Computed values

compound, case, method, remark, lattice thermal conductivity at 300 K (1e17 defects/cm³) [W/(m K)], lattice thermal conductivity at 300 K (1e18 defects/cm³) [W/(m K)], lattice thermal conductivity at 300 K (1e19 defects/cm³) [W/(m K)], lattice thermal conductivity at 300 K (1e20 defects/cm³) [W/(m K)]
beta-silicon carbide, "tantalum substituting for carbon, +1 charge state, Ta displaced from the lattice site on relaxation, without phonon–carrier scattering", PBEsol (partly with r2SCAN force constants) + T-matrix and Boltzmann transport, "the same calculation in r2SCAN missed its lab check on dopants that give free carriers; the defect's scattering is probably a little low; may not be converged in the phonon mesh; from a small supercell, whose images affect the defect strongly", 476, 440, 308, 118